Y8Pt3PSe4 (space group R-3m), neutral Se vacancy (site 2 of 2), 32-atom cell, from the pure elements
functional: PBEsol
formation energy: 4.3 eV

Cu5NiSn2 (space group Pmm2)
functional: r2SCAN
volume: 14 Å³/atom

PdSi3P4 (space group I-42m), B replacing Si (B_Si) (site 2 of 2), 1/12 substitution
functional: MS2
remark: doubtful: it includes the strain energy of another functional's geometry
substitution energy: 0.5 eV

Fe11Si (space group Cmmm), (010) face, 17.7 Å thick layer
functional: PBEsol
theoretical band gap: 0.0 eV

BeZnSn2As4 (space group I-42m), neutral Zn-on-Sn antisite (Zn_Sn), simulation box of 32 atoms
functional: HSE06
theoretical widest gap near the Fermi level: 0.593 eV
theoretical gap between filled and empty levels: 0.000 eV

CoZnSb (space group F-43m), neutral Co vacancy (V_Co), simulation box of 24 atoms
functional: r2SCAN
density of states within about 0.4 eV of the Fermi level: 0.670 states/eV per atom

BaSrFe2Rh2P4 (space group C222)
functional: MACE-MPA-0 (machine-learned potential)
transverse speed of sound in a polycrystal: 2.555 km/s
elastic Debye temperature: 321.3 K

scandium(III) telluride (space group P2_1/m)
functional: HSE12s
theoretical smallest direct gap: 1.058 eV